Calculated properties

Ta4As5P3 (P1) by GAM → energy of mixing from TaP2 and TaAs2 in the C2/m structure 32.45 meV/atom